Formula	System	Theory	Remark	Initial-state Bader charge of Ru (no core hole) [e]	Bader charge of Ru with the core hole (hole charge included) [e]
H_fcc/Ru(0001) at θ_H = 1	surface Ru atom (bonded to 4 H and 9 Ru; 0.1 Å above the adsorbate-free surface's top heavy atom) beside adsorbed atomic N, surface coverage 0.99 nm⁻²	r2SCAN on r2SCAN+rVV10 geometries	at best metastable, as a reacted form is lower; a bond of the surface opens	0.19	-0.17
bare RuAl(110)	surface Ru atom (bonded to 6 Al and 4 Ru, and to F of the adsorbate; level with the adsorbate-free surface's top heavy atom; one of 2 alike) beside reacted SF6 (split into F3S (on Ru), 2 × F (on Al and Ru) and F (on Al)), coverage 1.00 per nm²	r2SCAN on r2SCAN+rVV10 geometries	other products may be lower	-1.41	-1.30